Calculated properties

We ran r2SCAN+rVV10 on Si(NCO)4 adsorbed on methylated amorphous SiO2 with 2.8 Si-CH3/nm² and 1.4 OH/nm² (model of SiOCH) (A = 1.45 nm² per cell) (remark: one patch of a glass that a learned potential made; the slab may have a lower form) and found that its shortest adsorbate–surface O–H distance (O of the adsorbate, H of the surface) is 2.24 Å and its net Bader charge of the adsorbed molecule is -0.02 e.

We ran r2SCAN+rVV10 on tricarbonyl(trimethylenemethane)ruthenium adsorbed on a full inhibitor layer of pinacolborane (bound by HBpin + H* → BC6H12O2* + H2; 1.7 per nm²) on a-Si3N4 surface bearing 4.3 NH2 groups and 4.3 NH groups per nm² (A = 1.16 nm² per cell) (remark: one patch of a glass that a learned potential made; the slab has a lower form) and found that its shortest adsorbate–surface O–H distance (O of the adsorbate, H of the surface) is 2.32 Å, its precursor Ru height relative to the top of the undisturbed layer (highest heavy atom) is 0.2 Å and its net Bader charge of the adsorbed molecule is -0.01 e.

When tricarbonyl(trimethylenemethane)ruthenium adsorbed on a full inhibitor layer of 3-hexyne (bound by hexyne + H* → C6H11*; 2.8 per nm²), less one molecule per cell, on wz-CoO(0001) with 5.7 bridging OH nm⁻², as a model of the native oxide on cobalt (A = 1.40 nm² per cell) is calculated with r2SCAN+rVV10, the shortest adsorbate–surface O–H distance (O of the adsorbate, H of the surface) is 2.21 Å, the precursor Ru height relative to the top of the undisturbed layer (highest heavy atom) is -0.5 Å and the net Bader charge of the adsorbed molecule is -0.03 e.

When MoO2Cl2 adsorbed on a full inhibitor layer of trimethoxy(phenyl)silane (bound by SiPh(OMe)3 + H* → SiC8H11O2* + CH4O; 1.8 per nm²) on amorphous Al2O3 surface with an OH density of 7.2 nm⁻² (A = 1.11 nm² per cell) is calculated with r2SCAN+rVV10 (remark: one patch of a glass that a learned potential made; the slab has a lower form), the shortest adsorbate–surface O–H distance (O of the adsorbate, H of the surface) is 1.73 Å, the shortest adsorbate–surface Mo–O distance (Mo of the adsorbate, O of the surface) is 2.22 Å, the precursor Mo height relative to the top of the undisturbed layer (highest heavy atom) is -2.4 Å and the net Bader charge of the adsorbed molecule is -0.11 e.